| crystal | case | method | remark | Ga 1s binding energy shift in the initial-state approximation, relative to the Ga mean in the pristine film [eV] | initial-state Ga 1s core-level binding energy shift relative to the same atom in the defect-free structure [eV] |
|---|---|---|---|---|---|
| amorphous InGaZnO4 of low density (5.53 g/cm³) | Ga atom (bonded to 4 O; to 5 O without the defect; 2.22 Å from the defect) at an O vacancy (charge 0; the missing O was bonded to 3 In and 1 Ga; nearest metals In at 2.2 Å, Ga at 2.2 Å, In at 2.4 Å, In at 2.8 Å and In at 3.0 Å) | DFT (r2SCAN) | not checked against measurements; a learned potential made the glass; with the core hole its sign may differ | 0.08 | 0.44 |